Calculated properties

With r2SCAN, we obtain for a (100) slab of monoclinic ThNb2C2 (C2/c, monoclinic) a work function Φ of 3.60 eV.
With r2SCAN, we obtain for a (211) slab of alpha-LiMgP a surface energy σ of 1.05 J m-2.
Experiment gives SrCo2Al9 (P6/mmm) a density of 3.49 g/cm³ (single crystal, measured density). Calculations on SrCo2Al9 (P6/mmm) with r2SCAN yield a density of 3.58 g/cm^3, an energy relative to the most stable decomposition products of -53 meV/atom, a cohesion energy of 4.03 eV/atom and a total DOS at the Fermi energy of 0.13 per eV per atom.
With r2SCAN, we obtain for a (11-20) slab of rhombohedral Fe6Ga (R-3m, rhombohedral) a surface energy σ of 2.25 J m-2.
Calculations on C14H12O3N4 (P21) with r2SCAN+D4 yield a density of 1.57 g/cm^3 and an energy relative to the most stable decomposition products of 327 meV/atom.
With r2SCAN, we obtain for monoclinic In3Se2S2 (C2/m, monoclinic) a density of 5.34 g/cm^3 and an energy relative to the most stable decomposition products of 45 meV/atom.
With r2SCAN, we obtain for orthorhombic MnCoAl5 (Cmcm, orthorhombic) a formation energy per atom of -0.31 eV/atom.
With r2SCANh, we obtain for triclinic Bi3SbO7 (P-1, triclinic) a net spin moment of 0.00 μ_B/atom.